Computed values

Calculations on AlBN₂ [P6̄m2, No. 187] (at a pressure of 4 GPa) with LDA (VWN) yield a hole effective mass (harmonic mean over directions) of 1.812 m_e.

Calculations on WC-type molybdenum mononitride with DFT-r2SCAN yield a lattice constant a of 2.862 Å, a cell length c of 2.841 Å, a D_calc of 9.063 g/cm^3, a nearest-neighbor distance averaged over all atoms of 2.179 Å and a d_min(Mo–any atom) of 2.179 Å. In experiments on MoN (P-6m2), a = 2.87, c = 2.81 Å (Bh). In experiments on MoN (hexagonal), the density is 9.2 g/cm³ (298 K).

With DFT (LDA), we obtain for B2 ruthenium monosilicide a ΔEf of -0.7 eV/atom. Experiment gives RuSi (phase not stated) a formation enthalpy of -84.5 kJ/mol (298 K).

With PET-OMat-S (machine-learned potential), we obtain for BiAl₂Ni₄Sb [Pm, No. 6] a lowest zone-center optical phonon frequency (negative if imaginary) of 96.16 cm^-1.

Calculations on Fe3Mn2Ni [P4/mmm] with DFT-PBEsol yield a D_calc of 8.655 g/cm^3, a nearest-neighbor distance averaged over all atoms of 2.397 Å, a lattice constant a of 2.777 Å, a cell length c of 8.364 Å and an average distance from the Mn site to its 14 nearest neighbors of 2.560 Å.

With DFT (LDA), we obtain for Ag [C2/m] (+2.4% biaxial strain in the (001) plane, other dimensions held) a N(E) within ~0.2 eV of EF of 0.264 states/eV per atom, a ⟨vF⟩ of 14.20 10⁵ m/s, an E_strained − E_unstrained of 15.44 meV/atom and a mean in-plane stress σ∥ (positive = tensile) of 5.837 GPa.

With rev-vdW-DF2, we obtain for SnTiS₃Se [P3m1, No. 156] a D_calc of 4.493 g/cm^3, a nearest-neighbor distance averaged over all atoms of 2.564 Å, a lattice constant a of 3.526 Å, a cell length c of 23.46 Å and an average distance from the Sn site to its 6 nearest neighbors of 2.641 Å.

Calculations on Sc₅N₄P [C2/m, No. 12] (ε_[010] = -1.5%, uniaxial) with DFT-PBE yield a lattice constant a of 10.96 Å, a unit-cell edge length b of 3.193 Å, a cell length c of 8.432 Å, a D_calc of 4.000 g/cm^3, a nearest-neighbor distance averaged over all atoms of 2.238 Å and a shortest P–neighbor distance in the first coordination shell of 2.544 Å.

With PBE+D3(BJ), we obtain for Sn₂TiS₅Se [P3m1, No. 156] (uniaxial [0001] strain of +2.25%, laterally clamped) a nearest-neighbor distance averaged over all atoms of 2.540 Å, a shortest Ti–neighbor distance in the first coordination shell of 2.437 Å and a longest center-to-vertex distance in the Ti coordination polyhedron of 2.601 Å.

With optB88-vdW, we obtain for Sn₄Ge₇Si [P3m1, No. 156] ((0001)-plane biaxial strain: -1.6%) a N(E) within ~0.4 eV of EF of 0.147 states/eV per atom.

Calculations on CuPt-ordered AlGaAs₂ [R3m, No. 160] (ε_[0001] = +0.75%, uniaxial) with GFN1-xTB (tight binding) (remark: without LO-TO splitting) yield a top zone-centre optical mode of 320 cm^-1.

With DFT-r2SCAN, we obtain for matlockite (PbFCl) a static dielectric constant ε0 of 45.

With HSE06@PBE, we obtain for a sheet of WS2 (+2% biaxial strain in its plane) a conduction band minimum below the vacuum level of 3.9 eV.

Calculations on CsNaF2 [P4/mmm] with DFT-PBE (remark: without LO-TO splitting) yield a top zone-centre optical mode of 242 cm^-1.

Calculations on Sn₈CuAu [C222, No. 21] with MACE-MPA-0 (machine-learned potential) yield a lowest zone-center optical phonon frequency (negative if imaginary) of 19.42 cm^-1.

Calculations on AlIn₂YN₄ [I4/mmm, No. 139] (at a pressure of 8 GPa) with DFT (LDA) yield a calculated bandgap of 0.4 eV.

Calculations on Pt₄S₃Se₃Te₂ [Pm, No. 6] with DFT (LDA) yield a N(E) within ~0.4 eV of EF of 0.288 states/eV per atom.

Calculations on zinc-blende CdS [F-43m] (-1% biaxial strain in the (110) plane) with DFT-PBE yield an E_strained − E_unstrained of 1.520 meV/atom and a mean in-plane stress σ∥ (positive = tensile) of -0.854 GPa.

With DFT-r2SCAN, we obtain for CdK₄P₂ [R3̄m, No. 166] (ε_[112̄0] = -1.6%, uniaxial) (remark: doubtful) a hole effective mass (harmonic mean over directions) of 2.389 m_e.

Calculations on ZrHfN₂ [P4/mmm, No. 123] (at a pressure of 3 GPa) with DFT-PBE (remark: without LO-TO splitting) yield a top zone-centre optical mode of 522 cm^-1.

With BLYP, we obtain for SnHfCa₂O₆ [Amm2, No. 38] an electron band mass of 0.38 m_e.

With DFT-PBEsol, we obtain for Ni₅Pt [Pmmm, No. 47] (remark: doubtful: it includes the strain energy of another functional's geometry) a ΔEf of 0.0 eV/atom.

Calculations on monoclinic indium digermanate (ε_[100] = +1.6%, uniaxial) with rev-vdW-DF2 yield a calculated lowest direct band-gap energy E_dir of 1.725 eV. Experimentally, unstrained In2Ge2O7 (C2/m) has a band gap of 4.43 eV.

With DFT-PBE, we obtain for Cr2HfTiN4 [P2/m] (+1.2% shear strain between [100] and [010]) a calculated bandgap of 0.0 eV.

With HSE06@PBE, we obtain for Zn₃Cd₂MgO₆ [C222, No. 21] (under biaxial strain of +1% in the (010) plane, other dimensions fixed) a calculated bandgap of 2.0 eV.

With DFT-PBEsol, we obtain for FeMnSr₂O₆ [P4/mmm, No. 123] ((100)-plane biaxial strain: -0.8%) a cell length c of 3.753 Å, a D_calc of 5.856 g/cm^3, a nearest-neighbor distance averaged over all atoms of 2.043 Å, a shortest Mn–neighbor distance in the first coordination shell of 1.876 Å, a longest center-to-vertex distance in the Mn coordination polyhedron of 1.902 Å and an out-of-plane strain normal to (100) of 0.506 %.

Calculations on TaMg₁₄Na [P6̄m2, No. 187] with DFT-PBEsol yield a N(E) within ~0.4 eV of EF of 0.525 states/eV per atom.

With DFT (LDA), we obtain for CoMnNbSc [P4mm, No. 99] a ⟨vF⟩ of 2.874 10⁵ m/s.

Calculations on SnZn₅ [R32, No. 155] with DFT-PBE yield a ΔEf of 0.1 eV/atom.

Calculations on wurtzite boron monophosphide with PBE+D4 yield a C13 of 21.04 GPa, a C33 of 478.3 GPa, a C44 of 140.3 GPa, a Poisson's ratio (Voigt–Reuss–Hill average) of 0.122, a HV (empirical estimate) of 25.96 GPa and a polycrystalline longitudinal elastic wave velocity vl of 11.44 km s⁻¹. Measurements on BP (F-43m) find a Poisson's ratio of 0.19. Measurements on BP (sphalerite, F-43m) find a microindentation hardness of 37 GPa (low-temperature form).

With DFT-HSE06, we obtain for HgCdSe₂ [P3m1, No. 156] a calculated lowest direct band-gap energy E_dir of 0.642 eV.

Calculations on NiMgN2Cl2 [Amm2] with rev-vdW-DF2 yield a ΔEf of -0.1 eV/atom.